Relaxed structures from a DFT study of Be on Al's site at the Al core of the 30° Shockley partial in AlSb (F-43m)

They can include metastable forms and reference structures, such as a clean host or a free molecule. Learned potentials proposed many of the starting structures, and made any amorphous part.

The defect in the dipole's cell (Al287BeSb288, charge +1), relaxed in r2SCAN:
576
Lattice="23.3494 -21.4254 1.0394 22.1577 21.4254 -0.9375 0 0 17.4789" pbc="T T T"
Sb 13.611 10.245 -0.396
Al 16.153 11.127 -0.264
Al 31.302 11.127 -0.326
Sb 18.73 6.684 -0.207
Sb 26.316 6.67 -0.169
Al 21.26 7.564 -0.17
Al 28.833 7.554 -0.232
Sb 21.229 10.239 -0.191
Sb 28.793 10.226 -0.24
Al 23.755 11.123 -0.185
Sb 16.18 13.812 -0.243
Sb 23.754 13.799 -0.152
Al 18.721 14.696 -0.163
Al 26.273 14.687 -0.183
Sb 23.877 3.107 -0.078
Al 18.802 4.012 -0.132
Al 26.39 3.998 -0.105
Sb 18.785 17.376 -0.075
Sb 26.297 17.363 -0.104
Al 21.327 18.283 -0.047
Sb 14.119 -0.491 0.138
Sb 21.502 -0.451 0.073
Al 24.015 0.437 0.063
Al 16.574 0.455 0.053
Al 21.65 -3.122 0.192
Al 14.142 -3.172 0.299
Al 29.287 -3.104 0.268
Sb 31.91 -7.567 0.428
Sb 34.457 -3.924 0.419
Al 11.685 -6.87 0.496
Al 34.442 -6.635 0.531
Sb 11.712 -4.24 0.505
Sb 9.138 -7.641 0.641
Al 6.643 -3.154 0.767
Al 37.025 -3.139 0.858
Sb 6.693 -0.461 0.926
Al 4.245 0.484 1.036
Sb 37.327 -0.459 1.196
Sb 44.883 -0.461 1.16
Al 42.386 0.458 1.218
Sb 4.606 3.14 1.312
Al 7.176 4.007 1.391
Al 37.583 4.111 1.545
Sb 7.236 6.687 1.494
Sb 35.032 3.385 1.638
Sb 37.624 6.765 1.62
Al 35.09 0.797 1.689
Al 9.788 7.54 1.704
Sb 12.441 3.07 1.827
Al 32.619 7.575 1.757
Sb 32.578 10.244 1.828
Al 12.342 11.158 1.766
Al 30.181 4.01 1.943
Sb 14.911 6.679 1.872
Sb 30.107 6.684 1.945
Sb 17.428 10.246 1.935
Sb 10.435 -0.672 1.993
Al 14.969 4.001 1.957
Sb 22.527 6.673 2.023
Al 17.447 7.567 1.963
Al 25.049 7.557 2.011
Sb 25.013 10.23 1.996
Al 19.963 11.127 1.992
Al 27.532 11.113 1.951
Sb 19.977 13.806 2.024
Sb 27.521 13.784 1.983
Al 22.506 14.696 2.043
Sb 20.08 3.115 2.076
Sb 27.675 3.114 2.077
Al 22.602 4.001 2.091
Sb 22.558 17.373 2.13
Al 25.083 18.28 2.108
Sb 25.328 -0.454 2.245
Sb 32.85 -0.437 2.241
Al 27.84 0.448 2.213
Al 22.923 -17.386 2.346
Sb 17.736 -0.451 2.297
Al 12.82 0.444 2.255
Al 20.243 0.447 2.253
Sb 20.398 -18.29 2.374
Sb 22.992 -14.71 2.432
Al 25.522 -13.821 2.447
Sb 22.938 -4.01 2.383
Al 17.879 -3.124 2.406
Al 25.459 -3.124 2.392
Al 17.979 -13.793 2.486
Sb 17.979 -11.126 2.523
Sb 25.549 -11.142 2.482
Al 28.082 -10.258 2.533
Al 20.496 -10.242 2.478
Sb 20.475 -7.57 2.465
Sb 28.08 -7.576 2.507
Al 15.42 -6.709 2.546
Al 22.995 -6.684 2.451
Sb 15.379 -4.034 2.498
Sb 30.585 -4 2.494
Al 30.615 -6.688 2.589
Al 10.399 -3.286 2.615
Al 33.125 -3.106 2.561
Sb 33.163 -11.187 2.695
Al 12.932 -10.293 2.662
Sb 12.922 -7.63 2.705
Sb 35.71 -7.566 2.75
Al 7.875 -6.761 2.837
Sb 7.885 -4.097 2.9
Al 38.259 -6.714 2.972
Al 8.159 0.454 2.996
Sb 38.31 -4.025 3.053
Al 40.872 -3.143 3.152
Sb 3.075 -0.463 3.229
Al 0.584 0.46 3.287
Sb 41.073 -0.46 3.371
Al 38.598 0.51 3.416
Sb 8.5 3.079 3.56
Sb 38.781 3.169 3.712
Al 36.372 7.604 3.836
Al 11.079 3.905 3.945
Al 33.843 4.112 3.935
Sb 11.074 6.61 3.92
Sb 33.847 6.764 3.979
Al 13.609 7.546 4.034
Sb 13.611 10.243 3.977
Al 31.314 11.126 4.022
Al 28.835 7.568 4.126
Sb 28.799 10.238 4.125
Al 16.149 11.133 4.108
Sb 16.17 13.821 4.133
Sb 16.259 3.111 4.183
Sb 31.387 3.152 4.188
Al 18.794 4 4.241
Sb 18.725 6.676 4.164
Sb 26.321 6.674 4.195
Al 21.256 7.56 4.2
Sb 21.23 10.236 4.178
Al 23.757 11.124 4.184
Sb 23.766 13.802 4.216
Al 18.712 14.699 4.208
Al 26.288 14.694 4.184
Sb 23.885 3.111 4.283
Al 26.396 4.003 4.251
Sb 18.765 17.379 4.297
Sb 26.34 17.374 4.262
Al 21.305 18.281 4.324
Sb 21.544 -0.453 4.426
Sb 29.081 -0.461 4.441
Al 16.411 0.447 4.449
Al 24.047 0.442 4.41
Al 31.558 0.503 4.399
Sb 24.162 -18.289 4.525
Al 26.701 -17.387 4.545
Al 19.154 -17.379 4.573
Sb 26.778 -14.711 4.636
Al 21.735 -13.815 4.625
Sb 24.263 -7.576 4.645
Sb 19.154 -4.019 4.587
Sb 26.742 -4.018 4.601
Al 21.664 -3.124 4.557
Al 29.271 -3.13 4.648
Sb 13.882 -0.472 4.563
Sb 19.212 -14.705 4.659
Al 29.318 -13.831 4.709
Sb 21.751 -11.139 4.661
Sb 29.355 -11.147 4.732
Al 16.718 -10.257 4.721
Al 24.277 -10.252 4.662
Sb 16.698 -7.588 4.715
Al 19.209 -6.691 4.651
Al 26.792 -6.695 4.678
Al 14.1 -3.143 4.672
Sb 14.211 -11.166 4.815
Sb 31.907 -7.571 4.802
Sb 34.461 -3.942 4.817
Al 31.895 -10.267 4.855
Al 11.626 -6.699 4.87
Al 34.443 -6.653 4.909
Sb 11.592 -4.001 4.887
Sb 9.133 -7.629 5.003
Al 6.709 -3.161 5.131
Al 37.029 -3.144 5.242
Sb 6.971 -0.477 5.237
Al 4.442 0.452 5.367
Sb 44.792 -0.46 5.536
Sb 37.327 -0.463 5.586
Al 42.294 0.462 5.602
Sb 4.636 3.124 5.672
Al 7.194 3.998 5.741
Sb 7.246 6.68 5.852
Al 37.627 4.111 5.954
Sb 37.623 6.763 6.017
Al 35.077 0.732 6.148
Al 9.794 7.54 6.068
Al 12.342 11.158 6.138
Sb 12.402 3.044 6.22
Sb 35.092 3.33 6.167
Sb 14.9 6.66 6.247
Al 32.586 7.613 6.187
Sb 32.57 10.272 6.2
Al 14.949 3.976 6.336
Sb 30.086 6.697 6.317
Al 17.439 7.556 6.333
Sb 17.426 10.238 6.301
Al 27.532 11.108 6.321
Sb 20.088 3.115 6.442
Al 30.128 4.031 6.379
Sb 22.531 6.672 6.39
Al 25.052 7.554 6.38
Sb 25.014 10.227 6.365
Al 19.961 11.123 6.359
Sb 19.979 13.803 6.387
Sb 27.517 13.778 6.357
Al 22.509 14.696 6.406
Sb 27.639 3.11 6.455
Al 22.609 4 6.458
Sb 22.563 17.374 6.485
Al 25.089 18.285 6.461
Sb 17.766 -0.456 6.598
Sb 25.286 -0.462 6.621
Sb 32.812 -0.462 6.634
Al 20.266 0.446 6.585
Al 27.785 0.441 6.602
Sb 20.373 -18.29 6.748
Al 22.905 -17.387 6.717
Sb 22.982 -14.712 6.804
Al 25.511 -13.818 6.819
Sb 20.469 -7.573 6.841
Al 22.99 -6.689 6.825
Sb 15.382 -4.039 6.838
Sb 22.929 -4.016 6.758
Al 17.882 -3.128 6.76
Al 25.449 -3.131 6.766
Al 12.67 0.425 6.806
Al 17.982 -13.795 6.864
Sb 17.977 -11.127 6.901
Sb 25.543 -11.142 6.852
Al 28.077 -10.262 6.906
Al 20.495 -10.245 6.853
Sb 28.074 -7.581 6.879
Al 15.427 -6.712 6.9
Sb 30.571 -4.012 6.874
Al 12.936 -10.294 7
Sb 12.925 -7.633 6.998
Al 30.608 -6.697 6.965
Al 33.113 -3.132 6.955
Sb 33.165 -11.188 7.064
Sb 35.71 -7.568 7.129
Al 7.871 -6.775 7.212
Al 10.375 -3.283 7.19
Sb 7.866 -4.113 7.305
Al 38.253 -6.698 7.352
Sb 38.296 -4.007 7.452
Al 40.861 -3.137 7.531
Sb 3.109 -0.454 7.515
Al 0.608 0.46 7.593
Al 8.004 0.481 7.55
Sb 10.372 -0.666 7.807
Sb 41.012 -0.454 7.773
Al 38.511 0.494 7.906
Sb 8.464 3.109 7.95
Sb 38.78 3.157 8.126
Al 36.362 7.632 8.229
Al 11.057 3.921 8.326
Sb 11.065 6.621 8.293
Sb 13.612 10.243 8.347
Al 33.823 4.119 8.418
Sb 33.841 6.772 8.367
Al 13.605 7.548 8.404
Al 31.299 11.128 8.402
Sb 16.282 3.111 8.55
Sb 18.733 6.682 8.531
Al 28.824 7.561 8.516
Sb 21.231 10.237 8.547
Sb 28.79 10.229 8.5
Al 16.152 11.13 8.474
Sb 16.179 13.816 8.495
Sb 31.369 3.146 8.57
Al 18.807 4.01 8.608
Al 26.384 3.998 8.643
Sb 26.312 6.669 8.569
Al 21.262 7.562 8.569
Al 23.757 11.121 8.554
Sb 23.755 13.797 8.585
Al 18.72 14.698 8.572
Al 26.274 14.686 8.554
Sb 26.298 17.361 8.632
Sb 23.873 3.106 8.661
Sb 18.785 17.377 8.657
Al 21.325 18.284 8.686
Sb 21.5 -0.452 8.807
Sb 29.042 -0.464 8.8
Al 24.012 0.436 8.795
Al 16.578 0.455 8.793
Al 31.513 0.49 8.777
Sb 24.165 -18.291 8.883
Al 26.707 -17.391 8.899
Al 21.65 -3.122 8.929
Sb 14.122 -0.49 8.878
Al 19.147 -17.384 8.959
Sb 19.209 -14.71 9.037
Sb 26.78 -14.716 8.996
Al 21.73 -13.819 8.999
Sb 21.751 -11.143 9.033
Al 24.275 -10.256 9.035
Sb 24.261 -7.581 9.016
Al 19.197 -6.686 9.024
Al 26.788 -6.699 9.049
Sb 19.136 -4.012 8.959
Sb 26.732 -4.023 8.971
Al 14.144 -3.172 9.038
Al 29.256 -3.13 9.025
Al 29.324 -13.843 9.072
Sb 29.356 -11.157 9.1
Al 16.709 -10.249 9.096
Sb 16.682 -7.578 9.089
Sb 14.19 -11.128 9.192
Al 31.895 -10.271 9.225
Sb 31.905 -7.574 9.176
Al 11.686 -6.871 9.234
Sb 11.713 -4.241 9.243
Sb 34.464 -3.935 9.202
Al 34.438 -6.642 9.283
Sb 9.138 -7.641 9.373
Al 6.645 -3.157 9.504
Al 37.022 -3.061 9.639
Sb 6.695 -0.463 9.661
Al 4.247 0.483 9.767
Sb 44.872 -0.458 9.878
Al 42.37 0.456 9.936
Sb 4.607 3.139 10.049
Sb 37.151 -0.39 10.052
Al 7.177 4.007 10.129
Sb 7.237 6.686 10.234
Al 37.569 4.098 10.35
Sb 37.618 6.754 10.391
Al 9.789 7.54 10.444
Al 12.343 11.16 10.508
Sb 12.442 3.07 10.566
Sb 35.064 3.284 10.578
Sb 14.913 6.678 10.612
Al 32.578 7.633 10.572
Sb 32.566 10.289 10.575
Sb 10.435 -0.673 10.732
Al 14.971 4 10.696
Sb 30.089 6.688 10.695
Al 17.449 7.566 10.701
Sb 17.43 10.244 10.671
Sb 25.014 10.229 10.737
Al 19.964 11.127 10.729
Al 27.533 11.114 10.696
Sb 27.521 13.785 10.723
Sb 20.084 3.115 10.818
Sb 27.65 3.11 10.835
Al 22.606 3.999 10.838
Al 30.15 4.016 10.79
Sb 22.529 6.672 10.764
Al 25.051 7.556 10.758
Sb 19.978 13.806 10.759
Al 22.507 14.696 10.78
Al 25.084 18.28 10.844
Sb 32.74 -0.453 10.945
Sb 22.558 17.374 10.863
Sb 25.291 -0.461 10.99
Sb 17.741 -0.449 11.037
Al 12.821 0.443 10.994
Al 20.25 0.447 10.995
Al 27.791 0.441 10.981
Sb 20.388 -18.294 11.12
Al 22.913 -17.389 11.084
Sb 22.927 -4.016 11.124
Al 17.882 -3.122 11.146
Al 25.446 -3.131 11.138
Sb 22.988 -14.715 11.172
Al 17.971 -13.797 11.238
Al 25.517 -13.826 11.187
Sb 25.543 -11.149 11.222
Al 20.493 -10.246 11.221
Sb 20.47 -7.574 11.206
Sb 28.068 -7.588 11.248
Al 22.989 -6.689 11.193
Sb 15.381 -4.03 11.238
Sb 30.558 -4.02 11.243
Sb 17.976 -11.129 11.267
Al 28.075 -10.267 11.274
Al 15.422 -6.705 11.287
Al 30.599 -6.698 11.334
Al 33.078 -3.085 11.306
Sb 33.164 -11.188 11.436
Al 12.935 -10.284 11.414
Sb 12.922 -7.623 11.446
Al 10.399 -3.288 11.354
Al 35.047 0.751 11.392
Sb 35.715 -7.566 11.495
Al 7.877 -6.766 11.576
Sb 7.886 -4.1 11.638
Al 38.262 -6.702 11.71
Al 8.157 0.452 11.734
Sb 38.323 -4.019 11.792
Al 40.885 -3.14 11.89
Sb 3.077 -0.463 11.958
Al 0.587 0.46 12.008
Sb 41.134 -0.469 12.104
Al 38.644 0.426 12.181
Sb 8.5 3.078 12.299
Sb 38.782 3.115 12.483
Al 36.359 7.616 12.602
Al 11.078 3.905 12.683
Sb 11.074 6.609 12.659
Sb 33.826 6.818 12.75
Sb 13.612 10.241 12.716
Al 33.891 4.178 12.817
Al 13.609 7.545 12.773
Al 16.152 11.129 12.844
Al 31.311 11.135 12.788
Sb 16.259 3.111 12.922
Sb 31.435 3.122 12.95
Sb 18.726 6.676 12.903
Sb 26.322 6.673 12.942
Al 21.257 7.561 12.941
Al 28.835 7.569 12.891
Sb 21.231 10.237 12.917
Sb 28.798 10.24 12.871
Al 23.757 11.125 12.925
Sb 16.176 13.814 12.864
Al 18.716 14.695 12.946
Al 26.288 14.696 12.924
Sb 23.887 3.111 13.035
Al 18.795 4.001 12.982
Al 26.399 4.001 13.022
Sb 23.765 13.804 12.955
Sb 18.776 17.372 13.033
Sb 26.338 17.376 13.001
Al 21.312 18.279 13.061
Sb 21.543 -0.452 13.175
Sb 29.034 -0.458 13.195
Al 16.414 0.448 13.189
Al 24.046 0.442 13.17
Al 31.528 0.436 13.151
Sb 24.164 -18.289 13.259
Al 19.13 -17.39 13.322
Al 26.702 -17.387 13.28
Sb 19.154 -4.017 13.329
Sb 26.73 -4.024 13.343
Al 21.664 -3.123 13.302
Sb 13.883 -0.471 13.303
Sb 19.211 -14.714 13.403
Sb 26.78 -14.711 13.375
Al 21.73 -13.82 13.366
Al 29.32 -13.828 13.448
Sb 21.749 -11.143 13.402
Al 24.273 -10.256 13.403
Sb 24.258 -7.58 13.387
Al 19.21 -6.689 13.393
Al 26.785 -6.698 13.419
Al 14.101 -3.141 13.412
Al 29.251 -3.121 13.392
Sb 29.358 -11.145 13.471
Al 16.718 -10.251 13.465
Sb 16.699 -7.582 13.456
Sb 31.915 -7.563 13.54
Sb 34.48 -3.911 13.539
Sb 14.214 -11.155 13.563
Al 31.898 -10.26 13.594
Al 11.625 -6.695 13.614
Al 34.446 -6.62 13.64
Sb 11.591 -3.998 13.628
Sb 9.131 -7.622 13.751
Al 6.708 -3.162 13.87
Al 37.061 -3.091 13.974
Sb 6.967 -0.478 13.975
Al 35.116 0.819 14.024
Al 4.436 0.452 14.105
Sb 44.835 -0.464 14.271
Al 42.35 0.46 14.324
Sb 37.419 -0.456 14.385
Sb 4.635 3.125 14.41
Al 7.194 3.998 14.48
Sb 7.247 6.681 14.591
Al 37.534 4.086 14.678
Sb 37.624 6.746 14.759
Al 9.794 7.541 14.806
Al 12.343 11.165 14.874
Sb 12.401 3.044 14.959
Sb 35.046 3.295 15.021
Sb 14.9 6.66 14.986
Al 32.603 7.608 14.989
Sb 17.426 10.237 15.041
Sb 32.571 10.271 14.96
Al 14.947 3.976 15.075
Al 30.192 4.005 15.147
Sb 22.53 6.673 15.132
Sb 30.1 6.682 15.06
Al 17.439 7.556 15.072
Al 25.051 7.556 15.124
Sb 25.012 10.229 15.106
Al 19.961 11.123 15.099
Al 27.531 11.11 15.066
Sb 19.979 13.803 15.129
Sb 27.515 13.78 15.099
Al 22.508 14.696 15.147
Sb 20.086 3.116 15.184
Sb 27.677 3.115 15.21
Al 22.606 4.001 15.203
Sb 22.563 17.374 15.228
Al 25.089 18.286 15.203
Sb 17.765 -0.456 15.341
Sb 32.996 -0.372 15.287
Al 20.265 0.447 15.331
Sb 25.298 -0.456 15.382
Al 27.8 0.448 15.369
Sb 20.39 -18.289 15.481
Al 22.913 -17.384 15.453
Sb 22.989 -14.709 15.541
Sb 22.932 -4.013 15.501
Al 17.882 -3.127 15.501
Al 25.452 -3.126 15.51
Al 12.668 0.425 15.546
Al 17.97 -13.798 15.6
Al 25.516 -13.813 15.557
Sb 17.978 -11.129 15.641
Sb 25.548 -11.137 15.591
Al 28.082 -10.253 15.645
Al 20.494 -10.244 15.593
Sb 20.471 -7.572 15.582
Sb 28.083 -7.572 15.616
Al 15.426 -6.711 15.642
Al 22.991 -6.686 15.567
Sb 15.382 -4.038 15.579
Sb 30.593 -3.99 15.598
Al 33.116 -3.03 15.639
Al 12.931 -10.289 15.747
Sb 12.924 -7.629 15.74
Al 30.617 -6.675 15.696
Sb 33.166 -11.186 15.801
Sb 35.712 -7.561 15.857
Al 10.374 -3.282 15.931
Al 7.87 -6.772 15.96
Sb 7.864 -4.111 16.047
Al 38.262 -6.712 16.083
Sb 38.32 -4.028 16.163
Al 40.88 -3.141 16.267
Sb 3.113 -0.454 16.262
Al 0.614 0.461 16.343
Al 8 0.481 16.29
Sb 10.369 -0.665 16.547
Sb 41.121 -0.467 16.509
Al 38.657 0.504 16.549
Sb 8.462 3.109 16.69
Sb 38.804 3.166 16.822
Al 36.308 7.603 16.944
Sb 11.065 6.621 17.031
Al 11.055 3.921 17.065
Be 33.848 4.114 17.06
Sb 33.857 6.582 17.084
Al 13.604 7.549 17.142
Sb 16.279 3.112 17.289
Sb 31.573 3.217 17.292
Al 31.651 0.559 17.419
Sb 29.158 -0.431 17.536
Sb 24.17 -18.289 17.623
Al 26.71 -17.39 17.639
Al 19.16 -17.377 17.686
Sb 26.783 -14.713 17.735
Al 21.738 -13.812 17.735
Sb 19.136 -4.014 17.7
Sb 26.758 -4.004 17.709
Sb 19.22 -14.703 17.768
Al 29.326 -13.839 17.811
Sb 29.359 -11.152 17.838
Sb 21.759 -11.136 17.771
Al 16.699 -10.259 17.831
Al 24.283 -10.247 17.773
Sb 16.68 -7.585 17.828
Sb 24.273 -7.57 17.755
Al 19.195 -6.688 17.763
Al 26.801 -6.682 17.785
Sb 14.184 -11.149 17.927
Al 31.897 -10.266 17.962
